Calculated properties

We ran DFT (r2SCAN) on the V_N-Si_B complex in zinc-blende BN (most stable geometry for each charge state) (remark: not checked against measurements) and found that its lowest principal value of the force dipole tensor at defect charge q = +1, Fermi level at the top of the valence band (positive when it dilates the crystal) is -6.7 eV, its intermediate principal value of the elastic dipole tensor (positive = expansive) for charge state +1, Fermi level at the VBM is 15.1 eV and its highest principal component of the elastic dipole tensor, P_max (charge state +1, Fermi level at the valence band maximum, positive for expansion of the host) is 19.5 eV.
We ran hybrid DFT (HSE06) on the Si_Al-Mg_Al complex in θ-Al2O3 (most stable geometry for each charge state) (remark: not checked against measurements) and found that its algebraically smallest eigenvalue of P_ij, the elastic dipole tensor, in the 0 charge state (positive if the crystal expands) is 0.5 eV, its P_2 (q = 0), elastic dipole tensor eigenvalue with P_1 ≤ P_2 ≤ P_3 (positive for expansion) is 4.8 eV and its highest principal component of the elastic dipole tensor, P_max (charge state 0, positive for expansion of the host) is 5.8 eV.
When the Li_i-Si_Hf complex in monoclinic HfO2 (most stable geometry for each charge state) is calculated with hybrid DFT (HSE06) (remark: not checked against measurements), the lowest principal value of the force dipole tensor at defect charge q = -1, Fermi level at the top of the valence band (positive when it dilates the crystal) is 6.5 eV, the intermediate principal value of the elastic dipole tensor (positive = expansive) for charge state -1, Fermi level at the VBM is 9.8 eV and the highest principal component of the elastic dipole tensor, P_max (charge state -1, Fermi level at the valence band maximum, positive for expansion of the host) is 21.6 eV.
When the C_Si-Al_Si complex in 3C-SiC [F-43m] (most stable geometry for each charge state) is calculated with DD-r2SCAN (remark: not checked against measurements), the lowest principal value of the force dipole tensor at defect charge q = +1, Fermi level at the top of the valence band (positive when it dilates the crystal) is -7.8 eV, the intermediate principal value of the elastic dipole tensor (positive = expansive) for charge state +1, Fermi level at the VBM is -6.0 eV and the highest principal component of the elastic dipole tensor, P_max (charge state +1, Fermi level at the valence band maximum, positive for expansion of the host) is 2.1 eV.